Calculated properties

formula  space group  theory  calculated band gap [eV]
YF3 (yttrium fluoride)  #165  HSE06  10.0